## RhSn(110) surface in #198
DFT-r2SCAN results
γ$_{surf}$: 1.13 J/m2

## Co$_3$GaSnS$_2$(0001) surface in #166, NSP calculation
r2SCAN+rVV10 results
E$_{vac}$ − E$_F$: 4.76 eV